DFT results

At the ωB97M-V without VV10//ωB97X-D3(BJ) level, gaseous Cu(acac)(PH3) (name: (acetylacetonato)(phosphine)copper) shows a dipole moment of 2.25 D.
At the PBE0-D3(BJ) level, gaseous B(NHMe)3 shows a dipole moment of 0.48 D, a HOMO energy of -6.07 eV, a theoretical HOMO-LUMO gap of 5.89 eV, a zero-point energy of 444.6 kJ/mol, a standard entropy at 298 K of 403 J/(mol K) and a harmonic wavenumber of the strongest infrared band of 1557 cm-1.
At the scalar-relativistic r2SCAN level, the gold–thallium neutral-atom pair in isolation (lowest electronic state found, positive if the Tl end is positive) shows a dipole moment (1.6 Å apart) of 0.43 D, a dipole moment (1.8 Å apart) of 0.61 D, a dipole moment (2 Å apart) of 0.97 D, a dipole moment (2.2 Å apart) of 1.51 D and a dipole moment (2.4 Å apart) of 2.22 D.
According to ωB97M-V without VV10//ωB97X-D3(BJ), gaseous TaH2F (name: fluorodihydridotantalum) has a dipole moment of 0.29 D.
According to scalar-relativistic r2SCAN, the boron–rhodium neutral-atom pair in isolation (lowest electronic state found, positive if the Rh end is positive) has a dipole moment (0.9 Å apart) of 1.68 D, a dipole moment (1 Å apart) of 2.46 D, a dipole moment (1.1 Å apart) of 2.80 D, a dipole moment (1.2 Å apart) of 2.98 D, a dipole moment (1.3 Å apart) of 3.08 D and a dipole moment (1.4 Å apart) of 3.13 D.
At the scalar-relativistic r2SCAN level, the argon–platinum neutral-atom pair in isolation (lowest electronic state found, positive if the Pt end is positive) shows a dipole moment (2.2 Å apart) of -0.84 D, a dipole moment (2.4 Å apart) of -2.04 D, a dipole moment (2.6 Å apart) of -1.60 D and a dipole moment (2.8 Å apart) of -1.19 D.
According to ωB97M-V without VV10//ωB97X-D3(BJ), gaseous ZrCl3(acac) (name: (acetylacetonato)trichlorozirconium) has a dipole moment of 7.93 D.
At the ωB97X-D3(BJ) level, gaseous ZrH(N(CH3)2)3 shows a dipole moment of 2.26 D.
At the scalar-relativistic r2SCAN level, the strontium–barium neutral-atom pair in isolation (lowest electronic state found, positive if the Ba end is positive) shows a dipole moment (1.4 Å apart) of 0.09 D, a dipole moment (1.5 Å apart) of -0.19 D, a dipole moment (1.6 Å apart) of 0.18 D, a dipole moment (1.8 Å apart) of 0.09 D, a dipole moment (2 Å apart) of -0.32 D and a dipole moment (2.2 Å apart) of 0.31 D.
At the ωB97M-V without VV10//ωB97X-D3(BJ) level, gaseous GeMe2(NH2)2 (name: diaminodimethylgermane) shows a dipole moment of 1.10 D.
At the PBE0-D3(BJ) level, gaseous InCl2(Me-amd) (Me-amd: N,N'-dimethylacetamidinato) shows a dipole moment of 6.56 D, a HOMO energy of -6.76 eV, a theoretical HOMO-LUMO gap of 5.57 eV, a zero-point energy of 350.5 kJ/mol, a standard entropy at 298 K of 494 J/(mol K) and a harmonic wavenumber of the strongest infrared band of 1595 cm-1.
According to PBE0-D3(BJ), gaseous ZnCl2(NH3) has a dipole moment of 6.14 D, a HOMO energy of -8.21 eV, a theoretical HOMO-LUMO gap of 6.95 eV, a zero-point energy of 106.6 kJ/mol, a standard entropy at 298 K of 369 J/(mol K) and a harmonic wavenumber of the strongest infrared band of 1203 cm-1.
At the ωB97M-V without VV10//ωB97X-D3(BJ) level, gaseous AlMe2(CH2tBu) (name: dimethyl(neopentyl)aluminium) shows a dipole moment of 0.10 D.
According to scalar-relativistic r2SCAN, the calcium–ruthenium neutral-atom pair in isolation (lowest electronic state found, positive if the Ru end is positive) has a dipole moment (1.2 Å apart) of 0.89 D, a dipole moment (1.3 Å apart) of 0.14 D, a dipole moment (1.4 Å apart) of -0.68 D, a dipole moment (1.5 Å apart) of -1.48 D, a dipole moment (1.6 Å apart) of -2.24 D and a dipole moment (1.8 Å apart) of -4.53 D.
According to scalar-relativistic r2SCAN, the vanadium–bromine neutral-atom pair in isolation (lowest electronic state found, positive if the Br end is positive) has a dipole moment (0.25 Å apart) of 0.92 D, a dipole moment (0.3 Å apart) of 1.11 D, a dipole moment (0.35 Å apart) of 1.93 D, a dipole moment (0.4 Å apart) of 0.38 D, a dipole moment (0.45 Å apart) of 0.73 D and a dipole moment (0.5 Å apart) of 1.22 D.
At the PBE0-D3(BJ) level, gaseous SnCl3(NSi2H6) (NSi2H6: disilylamido) shows a dipole moment of 1.63 D, a HOMO energy of -8.21 eV, a theoretical HOMO-LUMO gap of 5.56 eV, a zero-point energy of 158.2 kJ/mol, a standard entropy at 298 K of 479 J/(mol K) and a harmonic wavenumber of the strongest infrared band of 929 cm-1.